Relaxed structures from a DFT study of Na on Al's site in GaAl3P4 (P-43m)

They can include metastable forms and reference structures, such as a clean host or a free molecule. Learned potentials proposed many of the starting structures, and made any amorphous part.

A periodic cell (Al17Ga6NaP24, charge +2, net moment 2 μB), relaxed in HSE06:
48
Lattice="-5.4726 -5.4726 5.4726 -5.4726 5.4726 5.4726 -5.4726 0 -10.9453" pbc="T T T"
P -7.071 1.126 -6.599
Al -8.155 -2.693 -5.524
Ga -5.411 -0.056 -5.413
Al -8.265 2.776 -5.415
P -9.348 -4.331 -4.323
P -6.837 -1.397 -4.074
P -9.604 1.367 -4.081
P -4.095 1.362 -4.088
Al -8.144 0.064 -2.776
Na -10.973 -2.759 -2.731
Al -2.733 -0.02 -2.738
Al -10.95 2.757 -2.738
P -4.096 -1.366 -1.365
P -12.296 1.371 -1.39
P -6.821 1.391 -1.353
P -9.574 4.087 -1.366
P -9.355 -1.15 -1.152
Ga -5.467 -0.008 -0.01
Al -8.201 2.74 0.003
Al -8.154 -2.788 0.056
Ga -10.981 0.058 0.053
P -12.289 -1.388 1.37
P -6.837 -1.339 1.382
P -9.561 1.398 1.389
P -4.106 1.362 1.361
P -6.844 4.107 1.361
Al -10.925 -2.746 2.74
Al -5.507 -2.744 2.732
Al -2.795 -0.06 2.691
Al -8.21 0.01 2.738
Al -5.48 2.735 2.695
Al -13.625 -0.056 2.791
Al -10.929 2.732 2.773
P -6.853 -4.112 4.093
P -4.142 -1.397 4.106
P -9.591 -1.348 4.08
P -12.303 1.364 4.109
P -6.853 1.405 4.075
P -4.103 4.076 4.074
Al -8.264 -2.777 5.413
Ga -5.446 0.062 5.412
Ga -5.527 5.422 5.421
Ga -10.945 -0.009 5.478
Al -8.217 2.736 5.469
P -7.063 -1.143 6.624
P -9.608 1.4 6.829
P -6.85 4.092 6.837
Al -8.278 0.07 8.239

A periodic cell (Al17Ga6NaP24, charge +1, net moment 3 μB), relaxed in HSE06:
48
Lattice="-5.4726 -5.4726 5.4726 -5.4726 5.4726 5.4726 -5.4726 0 -10.9453" pbc="T T T"
P -7.072 1.103 -6.602
Al -8.192 -2.727 -5.481
Ga -5.411 -0.067 -5.416
Al -8.261 2.763 -5.423
P -9.465 -4.23 -4.217
P -6.84 -1.4 -4.074
P -9.598 1.367 -4.081
Al -8.155 0.048 -2.759
Al -2.728 -0.019 -2.745
Al -10.953 2.743 -2.73
Na -11.065 -2.715 -2.641
P -4.096 -1.369 -1.373
P -12.31 1.378 -1.375
P -6.812 1.393 -1.367
P -9.564 4.088 -1.377
P -9.384 -1.189 -1.193
Al -8.159 -2.769 0.035
Ga -10.966 0.045 0.034
Ga -5.463 -0.005 -0.013
Al -8.195 2.738 -0.006
P -9.561 -4.108 1.377
P -12.296 -1.385 1.364
P -6.826 -1.352 1.379
P -9.561 1.395 1.379
P -4.101 1.369 1.358
P -6.832 4.104 1.356
Al -10.926 -2.736 2.727
Al -5.489 -2.744 2.73
Al -2.788 -0.066 2.685
Al -8.2 0.011 2.726
Al -5.471 2.741 2.705
Al -13.655 -0.023 2.752
Al -10.933 2.727 2.763
P -6.842 -4.117 4.084
P -9.577 -1.352 4.072
P -4.124 -1.401 4.106
P -12.304 1.359 4.103
P -6.844 1.399 4.074
P -4.097 4.086 4.078
Al -8.244 -2.771 5.412
Ga -5.442 0.048 5.417
Ga -5.491 5.449 5.442
Ga -10.938 -0.008 5.465
Al -8.207 2.74 5.463
P -7.033 -1.17 6.633
P -9.592 1.392 6.823
P -6.836 4.09 6.832
Al -8.253 0.056 8.229

A periodic cell (Al17Ga6NaP24, net moment 2 μB), relaxed in HSE06:
48
Lattice="-5.4726 -5.4726 5.4726 -5.4726 5.4726 5.4726 -5.4726 0 -10.9453" pbc="T T T"
P -6.841 -1.368 -9.572
Al -8.199 -0.022 -8.166
P -6.916 1.311 -6.779
Al -8.197 -2.793 -5.474
Ga -5.519 -0.021 -5.487
Al -8.222 2.678 -5.471
P -9.505 -4.158 -4.166
P -6.837 -1.424 -4.091
P -4.107 1.322 -4.11
P -9.604 1.36 -4.076
Al -8.135 0.041 -2.783
Al -5.484 -2.746 -2.698
Na -10.949 -2.503 -2.735
Al -2.738 -0.027 -2.738
Al -10.947 2.748 -2.736
P -4.099 -1.385 -1.359
P -12.289 1.359 -1.397
P -6.81 1.387 -1.362
P -9.578 4.104 -1.371
P -9.311 -1.13 -1.11
Ga -16.377 -0.018 0.014
Ga -5.465 -0.015 0.002
Al -8.219 2.738 -0.016
Al -8.155 -2.806 0.06
Ga -10.995 0.03 0.064
P -12.316 -1.421 1.371
P -6.83 -1.369 1.395
P -4.095 1.331 1.378
P -9.572 1.393 1.396
P -6.847 4.088 1.358
Al -10.923 -2.754 2.707
Al -13.696 -0.02 2.695
Al -8.21 0.001 2.736
Al -5.465 2.726 2.7
Al -5.499 -2.753 2.764
P -6.842 -4.15 4.107
P -9.591 -1.37 4.076
P -4.106 -1.424 4.103
P -12.325 1.33 4.096
P -6.85 1.393 4.08
P -4.112 4.049 4.093
Al -8.266 -2.806 5.412
Ga -5.423 0.03 5.407
Ga -10.954 -0.015 5.469
Al -8.202 2.739 5.492
P -7.11 -1.128 6.58
P -9.611 1.387 6.837
Al -8.286 0.041 8.255

A periodic cell (Al17Ga6NaP24, charge -2), relaxed in HSE06:
48
Lattice="-5.4726 -5.4726 5.4726 -5.4726 5.4726 5.4726 -5.4726 0 -10.9453" pbc="T T T"
Al -8.223 -0.035 -8.162
P -6.949 1.235 -6.737
Al -8.206 -2.79 -5.466
Ga -5.522 -0.039 -5.452
Al -8.215 2.681 -5.478
P -9.476 -4.231 -4.204
P -6.86 -1.407 -4.056
P -4.093 1.347 -4.113
P -9.592 1.371 -4.082
Na -10.953 -2.715 -2.735
Al -5.492 -2.734 -2.693
Al -8.198 0.02 -2.697
Al -2.736 -0.002 -2.736
Al -10.949 2.729 -2.736
P -6.866 -4.113 -1.362
P -4.106 -1.364 -1.356
P -12.301 1.369 -1.387
P -6.806 1.409 -1.372
P -9.578 4.099 -1.37
P -9.451 -1.245 -1.247
Al -8.205 -2.697 0.018
Ga -16.369 -0.037 -0.022
Ga -10.916 0.015 0.01
Ga -5.474 0.011 0.011
Al -8.216 2.741 -0.008
P -12.295 -1.404 1.348
P -6.831 -1.359 1.409
P -9.587 1.416 1.405
P -4.084 1.36 1.365
P -6.839 4.109 1.355
Al -10.925 -2.734 2.7
Al -13.672 -0.032 2.69
Al -8.212 0.029 2.736
Al -5.456 2.741 2.696
Al -5.497 -2.736 2.77
P -6.855 -4.123 4.114
P -9.591 -1.361 4.065
P -4.128 -1.406 4.124
P -6.836 1.417 4.066
P -4.084 4.067 4.057
Al -8.217 -2.698 5.456
Ga -10.946 0.012 5.46
Ga -5.501 0.02 5.459
Al -8.204 2.742 5.48
P -6.968 -1.241 6.713
P -9.612 1.407 6.845
P -6.843 4.101 6.842
Al -8.219 0.02 8.169

A periodic cell (Al17Ga6NaP24, charge -1, net moment 1 μB), relaxed in HSE06:
48
Lattice="-5.4726 -5.4726 5.4726 -5.4726 5.4726 5.4726 -5.4726 0 -10.9453" pbc="T T T"
Al -8.241 -0.004 -8.147
P -6.924 1.278 -6.766
Al -8.147 -2.682 -5.518
Al -8.223 2.678 -5.478
Ga -5.54 -0.004 -5.44
P -9.295 -4.396 -4.383
P -9.601 1.374 -4.079
P -4.113 1.366 -4.105
P -6.856 -1.381 -4.03
Na -10.824 -2.845 -2.854
Al -5.488 -2.738 -2.691
Al -8.214 0.036 -2.681
Al -2.765 0.006 -2.73
Al -10.945 2.74 -2.734
P -12.302 1.361 -1.385
P -6.819 1.418 -1.364
P -6.865 -4.091 -1.331
P -4.125 -1.356 -1.345
P -9.474 -1.283 -1.277
P -9.601 4.107 -1.341
Al -8.215 -2.684 0.041
Ga -10.908 0.006 0.002
Ga -5.488 0.024 0.024
Al -8.218 2.745 0.01
P -12.305 -1.396 1.337
P -6.833 -1.354 1.42
P -1.398 -1.368 1.396
P -9.59 1.409 1.403
P -4.092 1.375 1.375
P -6.857 4.126 1.37
Al -10.935 -2.723 2.72
Al -8.214 0.034 2.747
Al -5.478 2.746 2.701
Al -5.498 -2.736 2.771
Al -13.619 -0.077 2.791
P -6.883 -4.101 4.114
P -4.153 -1.382 4.13
P -9.599 -1.346 4.074
P -6.85 1.428 4.082
P -4.089 4.076 4.066
Ga -5.532 5.398 5.409
Al -8.237 -2.68 5.471
Ga -10.949 0.01 5.478
Ga -5.529 0.032 5.478
Al -8.227 2.745 5.486
P -6.932 -1.285 6.752
P -9.614 1.402 6.858
Al -8.214 0.01 8.165

A periodic cell (Al17Ga6NaP24, charge +4), relaxed in HSE06:
48
Lattice="-5.4726 -5.4726 5.4726 -5.4726 5.4726 5.4726 -5.4726 0 -10.9453" pbc="T T T"
P -6.844 -1.248 -9.524
P -7.186 0.659 -6.097
Al -8.25 -2.656 -5.602
Ga -5.001 0.167 -5.575
Ga -10.868 -5.399 -5.446
Al -8.221 2.71 -5.291
P -6.997 -0.99 -4.515
P -9.459 -3.827 -4.007
P -12.039 -1.293 -4.001
P -9.744 1.496 -4.039
Na -12.023 -3.901 -3.073
Al -8.455 -0.064 -2.938
P -10.219 -2.013 -2.78
Al -13.604 -0.022 -2.687
Al -2.645 -0.012 -2.708
Al -10.991 2.881 -2.677
Al -5.488 2.729 -2.621
P -6.748 -3.989 -1.436
P -6.943 1.226 -1.442
P -12.311 1.436 -1.383
P -9.423 4.112 -1.417
P -14.941 -1.361 -1.275
P -4.055 -1.267 -1.321
Ga -5.42 0.111 0.011
Al -8.079 2.745 -0.046
Al -7.868 -2.884 0.257
Ga -11.212 0.333 0.296
P -6.772 4.153 1.337
P -12.271 -1.354 1.433
P -6.775 -1.246 1.402
P -9.498 1.447 1.356
P -9.475 -3.998 1.477
P -4.014 1.434 1.474
Al -5.506 -2.8 2.702
Al -2.981 -0.247 2.839
Al -8.214 0.023 2.79
Al -13.625 0.107 2.75
Al -10.759 2.837 2.771
Al -5.426 2.83 2.769
P -6.804 -4.106 4.134
P -6.877 1.482 4.06
P -9.517 -1.381 4.168
P -4.362 -1.443 4.17
Ga -5.537 0.176 5.431
Al -8.091 -2.709 5.528
Ga -10.838 0.052 5.491
Al -8.171 2.803 5.507
P -9.477 1.381 6.875

A periodic cell (Al17Ga6NaP24, charge +3, net moment 1 μB), relaxed in DD-RSH-CAM:
48
Lattice="-5.4726 -5.4726 5.4726 -5.4726 5.4726 5.4726 -5.4726 0 -10.9453" pbc="T T T"
P -6.808 -1.294 -9.506
Al -8.285 -0.045 -8.04
P -9.61 -1.391 -6.751
P -6.839 1.391 -6.734
Al -8.119 -2.658 -5.473
Ga -10.911 0.13 -5.502
Ga -5.44 0.055 -5.436
Al -8.161 2.778 -5.428
P -6.756 -1.375 -4.071
P -12.113 -1.3 -4.066
P -9.584 1.459 -4.086
P -9.495 -3.905 -4.037
P -4.134 1.414 -4.004
Na -12.14 -3.964 -3.87
Al -8.204 0.014 -2.926
P -10.403 -2.183 -2.831
Al -13.586 0.005 -2.694
Al -2.716 0.013 -2.674
Al -10.89 2.835 -2.692
Al -5.4 -2.662 -2.641
Al -5.525 2.752 -2.637
P -14.951 -1.372 -1.374
P -12.255 1.42 -1.373
P -6.79 -4.043 -1.323
P -4.053 -1.326 -1.288
P -6.933 1.301 -1.349
P -9.551 4.158 -1.302
Ga -16.319 -0.041 -0.064
Ga -5.428 0.06 0.022
Al -8.173 2.786 0.014
Al -7.909 -2.96 0.371
Ga -11.196 0.33 0.364
P -9.493 1.437 1.448
P -4.047 1.421 1.419
P -6.827 4.144 1.405
P -12.363 -1.314 1.484
P -6.766 -1.294 1.46
Al -5.451 2.781 2.745
Al -5.413 -2.754 2.783
Al -8.182 0.029 2.809
Al -13.715 0.103 2.865
P -6.818 -4.069 4.142
P -9.606 -1.304 4.124
P -6.836 1.448 4.113
Al -8.239 -2.636 5.428
Al -8.154 2.792 5.537
Ga -10.905 0.045 5.564
P -9.48 1.383 6.898

A periodic cell (Al17Ga6NaP24, charge +2, net moment 2 μB), relaxed in DD-RSH-CAM:
48
Lattice="-5.4726 -5.4726 5.4726 -5.4726 5.4726 5.4726 -5.4726 0 -10.9453" pbc="T T T"
P -7.075 1.131 -6.605
Al -8.155 -2.693 -5.524
Ga -5.41 -0.053 -5.417
Al -8.266 2.776 -5.415
P -9.346 -4.322 -4.315
P -6.839 -1.398 -4.073
P -9.601 1.37 -4.077
P -4.091 1.365 -4.085
Al -8.143 0.063 -2.777
Na -10.973 -2.758 -2.729
Al -2.733 -0.02 -2.738
Al -10.951 2.758 -2.739
P -4.093 -1.37 -1.369
P -12.3 1.374 -1.395
P -6.823 1.393 -1.355
P -9.571 4.085 -1.37
P -9.351 -1.155 -1.157
Ga -5.467 -0.009 -0.01
Ga -10.984 0.056 0.05
Al -8.201 2.74 0.002
Al -8.154 -2.788 0.055
P -12.292 -1.393 1.373
P -6.84 -1.342 1.385
P -9.558 1.398 1.389
P -4.103 1.365 1.364
P -6.846 4.104 1.364
Al -10.924 -2.746 2.74
Al -5.508 -2.744 2.732
Al -2.795 -0.059 2.692
Al -8.21 0.011 2.738
Al -5.479 2.735 2.697
Al -13.625 -0.055 2.79
Al -10.93 2.732 2.771
P -6.857 -4.109 4.091
P -9.589 -1.351 4.077
P -4.139 -1.402 4.103
P -12.305 1.367 4.105
P -6.855 1.406 4.075
P -4.101 4.075 4.072
Al -8.263 -2.776 5.414
Ga -5.444 0.059 5.415
Ga -5.527 5.426 5.424
Ga -10.945 -0.009 5.478
Al -8.217 2.736 5.47
P -7.064 -1.149 6.631
P -9.606 1.404 6.831
P -6.853 4.09 6.84
Al -8.278 0.069 8.238

A periodic cell (Al17Ga6NaP24, charge +1, net moment 3 μB), relaxed in DD-RSH-CAM:
48
Lattice="-5.4726 -5.4726 5.4726 -5.4726 5.4726 5.4726 -5.4726 0 -10.9453" pbc="T T T"
P -7.077 1.109 -6.608
Al -8.19 -2.726 -5.481
Ga -5.41 -0.064 -5.418
Al -8.263 2.763 -5.423
P -9.459 -4.227 -4.213
P -6.841 -1.4 -4.073
P -9.595 1.37 -4.076
Al -8.154 0.048 -2.759
Al -2.729 -0.019 -2.745
Al -10.954 2.743 -2.729
Na -11.065 -2.717 -2.642
P -4.094 -1.372 -1.375
P -12.314 1.38 -1.378
P -6.814 1.396 -1.369
P -9.561 4.085 -1.38
P -9.382 -1.196 -1.2
Al -8.158 -2.768 0.034
Ga -10.967 0.042 0.031
Ga -5.464 -0.005 -0.013
Al -8.195 2.738 -0.006
P -9.558 -4.104 1.379
P -12.3 -1.388 1.365
P -6.829 -1.355 1.382
P -9.559 1.396 1.38
P -4.099 1.372 1.361
P -6.835 4.101 1.359
Al -10.926 -2.735 2.726
Al -5.49 -2.744 2.73
Al -2.789 -0.065 2.685
Al -8.2 0.012 2.725
Al -5.471 2.741 2.707
Al -13.652 -0.024 2.753
Al -10.933 2.727 2.762
P -6.846 -4.113 4.081
P -9.574 -1.355 4.068
P -4.121 -1.405 4.103
P -12.305 1.362 4.101
P -6.846 1.4 4.073
P -4.095 4.085 4.078
Al -8.244 -2.77 5.413
Ga -5.441 0.046 5.419
Ga -5.494 5.451 5.443
Ga -10.937 -0.008 5.465
Al -8.206 2.739 5.463
P -7.035 -1.176 6.639
P -9.59 1.395 6.826
P -6.839 4.088 6.836
Al -8.254 0.056 8.228

A periodic cell (Al17Ga6NaP24, net moment 2 μB), relaxed in DD-RSH-CAM:
48
Lattice="-5.4726 -5.4726 5.4726 -5.4726 5.4726 5.4726 -5.4726 0 -10.9453" pbc="T T T"
P -6.844 -1.37 -9.569
Al -8.202 -0.022 -8.168
P -6.921 1.317 -6.785
Al -8.194 -2.792 -5.475
Ga -5.519 -0.018 -5.49
Al -8.224 2.679 -5.471
P -9.5 -4.152 -4.16
P -6.837 -1.424 -4.089
P -4.105 1.324 -4.108
P -9.601 1.362 -4.072
Al -8.133 0.041 -2.783
Al -5.483 -2.746 -2.699
Na -10.949 -2.502 -2.735
Al -2.738 -0.028 -2.738
Al -10.947 2.747 -2.736
P -4.097 -1.388 -1.361
P -12.292 1.361 -1.401
P -6.812 1.391 -1.366
P -9.576 4.102 -1.374
P -9.308 -1.137 -1.118
Ga -16.377 -0.015 0.017
Ga -5.467 -0.016 0.002
Al -8.219 2.737 -0.016
Al -8.155 -2.806 0.059
Ga -10.995 0.027 0.061
P -12.319 -1.425 1.372
P -6.833 -1.371 1.398
P -4.094 1.333 1.381
P -9.571 1.395 1.397
P -6.849 4.085 1.361
Al -10.922 -2.753 2.707
Al -13.693 -0.02 2.697
Al -8.21 0.002 2.736
Al -5.466 2.727 2.701
Al -5.5 -2.752 2.764
P -6.845 -4.147 4.105
P -9.588 -1.372 4.072
P -4.102 -1.427 4.101
P -12.326 1.333 4.094
P -6.851 1.395 4.079
P -4.111 4.049 4.092
Al -8.267 -2.806 5.413
Ga -5.422 0.027 5.41
Ga -10.952 -0.016 5.469
Al -8.202 2.738 5.492
P -7.113 -1.135 6.587
P -9.609 1.391 6.84
Al -8.287 0.041 8.254

A periodic cell (Al17Ga6NaP24, charge -2), relaxed in DD-RSH-CAM:
48
Lattice="-5.4726 -5.4726 5.4726 -5.4726 5.4726 5.4726 -5.4726 0 -10.9453" pbc="T T T"
Al -8.226 -0.036 -8.163
P -6.952 1.241 -6.744
Al -8.204 -2.79 -5.465
Ga -5.523 -0.036 -5.454
Al -8.217 2.681 -5.478
P -9.474 -4.225 -4.196
P -6.861 -1.408 -4.054
P -4.09 1.35 -4.112
P -9.589 1.372 -4.078
Na -10.954 -2.714 -2.735
Al -5.493 -2.734 -2.694
Al -8.196 0.021 -2.697
Al -2.736 -0.002 -2.736
Al -10.949 2.729 -2.736
P -6.868 -4.111 -1.364
P -4.104 -1.367 -1.358
P -12.303 1.371 -1.391
P -6.807 1.413 -1.375
P -9.576 4.098 -1.373
P -9.449 -1.251 -1.253
Al -8.203 -2.697 0.018
Ga -16.368 -0.034 -0.019
Ga -10.917 0.013 0.007
Ga -5.476 0.01 0.011
Al -8.216 2.741 -0.008
P -12.298 -1.408 1.349
P -6.834 -1.362 1.413
P -1.372 -1.373 1.373
P -9.586 1.417 1.405
P -4.082 1.362 1.367
P -6.841 4.106 1.357
Al -10.924 -2.734 2.698
Al -13.67 -0.033 2.69
Al -8.212 0.03 2.736
Al -5.456 2.741 2.696
Al -5.497 -2.735 2.772
P -6.857 -4.12 4.113
P -9.589 -1.364 4.061
P -4.126 -1.411 4.124
P -6.836 1.418 4.065
P -4.083 4.066 4.056
Al -8.219 -2.698 5.456
Ga -10.944 0.012 5.459
Ga -5.501 0.018 5.462
Al -8.203 2.742 5.481
P -6.97 -1.247 6.719
P -9.61 1.411 6.848
Al -8.22 0.021 8.169

A periodic cell (Al17Ga6NaP24, charge -1, net moment 1 μB), relaxed in DD-RSH-CAM:
48
Lattice="-5.4726 -5.4726 5.4726 -5.4726 5.4726 5.4726 -5.4726 0 -10.9453" pbc="T T T"
Al -8.243 -0.003 -8.147
P -6.927 1.286 -6.773
Al -8.146 -2.682 -5.518
Al -8.225 2.678 -5.478
Ga -5.541 -0.001 -5.443
P -9.29 -4.39 -4.377
P -9.599 1.375 -4.075
P -4.11 1.368 -4.104
P -6.856 -1.383 -4.029
Na -10.823 -2.846 -2.855
Al -5.488 -2.739 -2.692
Al -8.212 0.036 -2.683
Al -2.765 0.006 -2.73
Al -10.945 2.741 -2.735
P -12.304 1.363 -1.39
P -6.822 1.421 -1.367
P -6.867 -4.089 -1.333
P -4.123 -1.359 -1.347
P -9.47 -1.289 -1.283
P -9.599 4.106 -1.343
Al -8.213 -2.686 0.042
Ga -10.91 0.003 -0.001
Ga -5.489 0.023 0.024
Al -8.219 2.745 0.01
P -12.308 -1.401 1.339
P -6.836 -1.356 1.423
P -1.401 -1.369 1.4
P -9.589 1.409 1.403
P -4.09 1.377 1.378
P -6.86 4.123 1.373
Al -10.935 -2.724 2.719
Al -8.213 0.035 2.747
Al -5.478 2.746 2.702
Al -5.499 -2.737 2.772
Al -13.618 -0.076 2.791
P -6.887 -4.098 4.113
P -4.151 -1.385 4.128
P -9.597 -1.349 4.071
P -6.851 1.43 4.081
P -4.088 4.076 4.066
Ga -5.532 5.401 5.413
Al -8.239 -2.679 5.472
Ga -10.948 0.01 5.479
Ga -5.529 0.03 5.48
Al -8.226 2.745 5.486
P -6.934 -1.292 6.759
P -9.612 1.405 6.861
Al -8.215 0.011 8.165

A periodic cell (Al17Ga6NaP24, charge +4), relaxed in DD-RSH-CAM:
48
Lattice="-5.4726 -5.4726 5.4726 -5.4726 5.4726 5.4726 -5.4726 0 -10.9453" pbc="T T T"
P -6.846 -1.247 -9.521
P -7.194 0.659 -6.1
Al -8.249 -2.658 -5.601
Ga -4.999 0.17 -5.577
Ga -10.866 -5.398 -5.446
Al -8.221 2.708 -5.288
P -7.001 -0.99 -4.514
P -9.459 -3.821 -3.999
P -12.04 -1.298 -3.995
P -9.743 1.499 -4.032
Na -12.025 -3.902 -3.07
Al -8.457 -0.065 -2.935
P -10.222 -2.016 -2.769
Al -13.604 -0.025 -2.688
Al -2.647 -0.013 -2.709
Al -10.994 2.883 -2.675
Al -5.488 2.728 -2.619
P -6.755 -3.978 -1.443
P -6.946 1.227 -1.445
P -12.315 1.436 -1.388
P -9.419 4.108 -1.422
P -14.936 -1.366 -1.276
P -4.053 -1.271 -1.324
Ga -5.417 0.113 0.011
Al -8.078 2.745 -0.047
Al -7.873 -2.876 0.254
Ga -11.202 0.323 0.286
P -6.775 4.152 1.337
P -12.272 -1.358 1.435
P -6.775 -1.247 1.406
P -9.492 1.448 1.356
P -9.473 -3.993 1.482
P -4.009 1.438 1.48
Al -5.507 -2.803 2.699
Al -13.624 0.107 2.748
Al -2.983 -0.247 2.842
Al -8.214 0.022 2.791
Al -10.76 2.841 2.764
Al -5.426 2.832 2.769
P -6.808 -4.105 4.129
P -6.879 1.485 4.056
P -4.362 -1.45 4.168
P -9.514 -1.385 4.167
Ga -5.536 0.175 5.432
Al -8.087 -2.71 5.531
Ga -10.84 0.056 5.487
Al -8.169 2.804 5.507
P -9.473 1.383 6.876
